Computed values

Formula & Space group & Functional & Elastic stiffness coefficient c$_{33}$ [GPa] & Elastic stiffness coefficient c$_{44}$ [GPa] \\
\hline
Cu3Br2I & I4/mmm & GFN1-xTB (tight binding) & 119.9 & 21.25 \\